{"compound": "Ti₃AlC(001)/amorphous HfO₂/Ti₃AlC(001)", "system": "Hf atom (bonded to 6 O at 2.00 to 2.30 Å; bonded to the added O; 2.7 Å into the amorphous HfO2 from the electrode's outer plane) at interstitial O (1.8 Å into the amorphous HfO2 from the electrode's outer plane) in a stack", "method": "DFT (r2SCAN)", "remark": "one small model of the interface; the stack's own moments are left out", "Bader charge of Hf (ground state) [e]": 2.63, "gain of electrons on the atom with a core hole (in the bands within about 1 eV of the Fermi level)": 0.52}
{"compound": "orthorhombic ZrSi₂", "space_group": "#63", "system": "vacancy-mediated Hf diffusion, substitutional on the Zr site, bound to V_Zr, lattice parameters c < a < b", "method": "DFT (r2SCAN)", "Bader charge of Hf (at the transition state) [e]": 1.49, "magnetic moment of Hf (at the transition state) [μB]": 0, "relaxation volume (at the transition state) [Å³]": 7.3, "shortest Hf-Si distance (at the transition state) [Å]": 2.70}
{"compound": "monoclinic HfO2", "space_group": "P21/c", "system": "Lu on Hf's site next to a vacancy of O, charge -1, on the O site with 4 Hf at 2.14 to 2.25 Å, atom: Hf with 6 O at 2.05 to 2.23 Å, 2.2 Å from the defect", "method": "DFT (r2SCAN)", "remark": "the vacancy's electrons may be shared out unevenly", "Bader charge of Hf (ground state) [e]": 1.97, "change in the Bader charge of Hf (from the perfect crystal) [e]": -0.69}
{"compound": "bare hexagonal La₂O₃(0001) surface", "system": "Hf atom (bonded to 4 N, and to O of the surface) of intact adsorbed Hf(NMe2)4, surface coverage 0.83 nm⁻²", "method": "r2SCAN on r2SCAN+rVV10 geometries", "remark": "a little less sure, as it converged slowly", "Bader charge of Hf (with the core hole, counting its charge) [e]": 2.41, "adsorbate's gain of Bader electrons with the core hole (which overstates the charge transfer)": 0.24}
{"compound": "bare Pt(111) surface", "system": "Hf atom (in C6H18HfN3; bonded to 3 N, and to 3 Pt of the surface) of the adsorbed product of the step Hf(NMe2)4 → Hf(NMe2)3* + NMe2*, surface coverage 0.94 nm⁻²", "method": "r2SCAN on r2SCAN+rVV10 geometries", "remark": "the program warned about the relaxation's electronic state; the product may have lower forms", "Bader charge of Hf (ground state) [e]": 2.22, "Bader charge of Hf (with the core hole, counting its charge) [e]": 2.11, "adsorbate's gain of Bader electrons with the core hole (which overstates the charge transfer)": 0.87}
{"compound": "HfSiO4", "space_group": "I41/amd", "system": "P on Si's site next to a vacancy of O, charge -3, atom: Hf with 7 O at 2.15 to 2.44 Å and 1 P at 2.42 Å, 2.4 Å from the defect", "method": "DFT (r2SCAN)", "Bader charge of Hf (ground state) [e]": 2.44, "change in the Bader charge of Hf (from the perfect crystal) [e]": -0.30}